DFT results

Ca-Ni-Sn compound Ca7Ni4Sn13 in P4/m; r²SCAN; reflectance (450 nm): 54 %; reflectance (550 nm): 54 %; reflectance (633 nm): 53 %; reflectance (650 nm): 53 %
Bi1 Ge3 La2 Rh4 in P-4m2; r²SCAN; reflectance (450 nm): 44 %; reflectance (550 nm): 45 %; reflectance (633 nm): 51 %; reflectance (650 nm): 53 %
Ti-Ni-Zn compound TiNi9Zn2 in P4/mmm; r²SCAN; reflectance (450 nm): 60 %; reflectance (550 nm): 65 %; reflectance (633 nm): 71 %; reflectance (650 nm): 72 %
Ni7InGe2 (nickel indium germanide) in I4/mmm; r²SCAN; reflectance (450 nm): 49 %; reflectance (550 nm): 56 %; reflectance (633 nm): 62 %; reflectance (650 nm): 63 %
Ag-In-Sn compound Ag3In2Sn2 in C2/m; r²SCAN; reflectance (450 nm): 70 %; reflectance (550 nm): 73 %; reflectance (633 nm): 75 %; reflectance (650 nm): 76 %
Sc2VRu5B2 in P4/mbm; r²SCAN; reflectance (450 nm): 55 %; reflectance (550 nm): 56 %; reflectance (633 nm): 56 %; reflectance (650 nm): 55 %
YAuZn in P-62m; r²SCAN; reflectance (450 nm): 58 %; reflectance (550 nm): 59 %; reflectance (633 nm): 50 %; reflectance (650 nm): 50 %
Mn-Fe-Zn compound MnFeZn2 in Cmmm; r²SCAN; reflectance (450 nm): 48 %; reflectance (550 nm): 54 %; reflectance (633 nm): 57 %; reflectance (650 nm): 57 %
La-Ga-Al compound LaGaAl in C2/m; r²SCAN; reflectance (450 nm): 56 %; reflectance (550 nm): 57 %; reflectance (633 nm): 56 %; reflectance (650 nm): 56 %
Nb1 P1 Si1 in I4/mmm; r²SCAN; reflectance (450 nm): 42 %; reflectance (550 nm): 45 %; reflectance (633 nm): 49 %; reflectance (650 nm): 49 %
Ta-Nb-Rh compound Ta6NbRh in Amm2; r²SCAN; reflectance (450 nm): 56 %; reflectance (550 nm): 61 %; reflectance (633 nm): 63 %; reflectance (650 nm): 64 %
Y-Ti-Ir compound YTiIr in P4/nmm; r²SCAN; reflectance (450 nm): 43 %; reflectance (550 nm): 32 %; reflectance (633 nm): 53 %; reflectance (650 nm): 53 %
CaAg2BiSb in P4/nmm; r²SCAN+rVV10; reflectance (450 nm): 50 %; reflectance (550 nm): 43 %; reflectance (633 nm): 42 %; reflectance (650 nm): 41 %
YCo3Ge2 (yttrium cobalt germanide) in P6/mmm; r²SCAN; reflectance (450 nm): 44 %; reflectance (550 nm): 44 %; reflectance (633 nm): 48 %; reflectance (650 nm): 49 %
As3 P1 Se3 Y8 in R-3m; r²SCAN+rVV10; reflectance (450 nm): 27 %; reflectance (550 nm): 19 %; reflectance (633 nm): 20 %; reflectance (650 nm): 24 %
Nb-Rh-Cu compound Nb5Rh6Cu in Immm; r²SCAN; reflectance (450 nm): 59 %; reflectance (550 nm): 59 %; reflectance (633 nm): 61 %; reflectance (650 nm): 62 %
Sr-La-Sn compound SrLaSn6 in P4/mmm; r²SCAN; reflectance (450 nm): 71 %; reflectance (550 nm): 77 %; reflectance (633 nm): 79 %; reflectance (650 nm): 79 %
As1 Ca1 Ni2 Si1 in I4mm; r²SCAN; reflectance (450 nm): 41 %; reflectance (550 nm): 36 %; reflectance (633 nm): 37 %; reflectance (650 nm): 40 %
ZnGa12Al6 in R-3; r²SCAN; reflectance (450 nm): 78 %; reflectance (550 nm): 81 %; reflectance (633 nm): 83 %; reflectance (650 nm): 83 %
BaRhGe in P21/c; r²SCAN; reflectance (450 nm): 43 %; reflectance (550 nm): 41 %; reflectance (633 nm): 44 %; reflectance (650 nm): 45 %
Sc-Ni-Ga compound ScNi2Ga in Fm-3m; r²SCAN; reflectance (450 nm): 39 %; reflectance (550 nm): 49 %; reflectance (633 nm): 49 %; reflectance (650 nm): 48 %
Al2 Mn1 Ni1 Rh2 Ti2 in P-4m2; r²SCAN; reflectance (450 nm): 54 %; reflectance (550 nm): 53 %; reflectance (633 nm): 52 %; reflectance (650 nm): 51 %
Ca-La-Bi compound CaLa2Bi2 in P4/mbm; r²SCAN+rVV10; reflectance (450 nm): 39 %; reflectance (550 nm): 38 %; reflectance (633 nm): 39 %; reflectance (650 nm): 39 %
VIr in Cmmm; r²SCAN; reflectance (450 nm): 63 %; reflectance (550 nm): 62 %; reflectance (633 nm): 61 %; reflectance (650 nm): 61 %
Sc-Mg-Pt compound ScMg4Pt15 in P4/mmm; r²SCAN; reflectance (450 nm): 66 %; reflectance (550 nm): 65 %; reflectance (633 nm): 57 %; reflectance (650 nm): 58 %
SrAlF6 (strontium aluminum fluoride) in R-3m; r²SCAN; reflectance (450 nm): 1 %; reflectance (550 nm): 4 %; reflectance (633 nm): 13 %; reflectance (650 nm): 12 %
ordered CaZn2Ga1.5Al0.5 in P-4m2; r²SCAN; reflectance (450 nm): 52 %; reflectance (550 nm): 55 %; reflectance (633 nm): 54 %; reflectance (650 nm): 52 %
TiNb2AuN in P4/mmm; r²SCAN; reflectance (450 nm): 56 %; reflectance (550 nm): 57 %; reflectance (633 nm): 57 %; reflectance (650 nm): 57 %
Cu2CoO4 (copper cobalt oxide) in Fd-3m; r²SCAN+U; reflectance (450 nm): 45 %; reflectance (550 nm): 44 %; reflectance (633 nm): 45 %; reflectance (650 nm): 45 %
Y6SnTe5 (yttrium tin telluride) in C2/m; r²SCAN+rVV10; reflectance (450 nm): 29 %; reflectance (550 nm): 30 %; reflectance (633 nm): 24 %; reflectance (650 nm): 23 %
Ag-Zn compound Ag2Zn3 in R-3m; r²SCAN; reflectance (450 nm): 78 %; reflectance (550 nm): 75 %; reflectance (633 nm): 79 %; reflectance (650 nm): 81 %
Ca3Ta3WN8 in R-3m; r²SCAN; reflectance (450 nm): 33 %; reflectance (550 nm): 27 %; reflectance (633 nm): 18 %; reflectance (650 nm): 15 %